Computed values

* tetragonal ordered Ga0.25Al0.75P0.5Sb0.5 (space group #115), carbon atom occupying a phosphorus lattice site, 1 in 8: GGA-PBE energy of substitution 2.09 eV
* hexagonal TlScS2 (space group #194), tin atom occupying a scandium lattice site, under +1% of biaxial strain in the (0001) plane, 1 in 8: r²SCAN energy of substitution 4.85 eV
* Ga4Te3S (space group P3m1), Bi substituting for S, 1 in 4: PBE+D3(BJ) energy of substitution 1.45 eV
* Cd3Zn3S5Te (space group P3m1), Ga substituting for Zn (site 1 of 3), 1 in 9: PET-MAD-S 1.6+D3(BJ) (machine-learned potential) energy of substitution 1.13 eV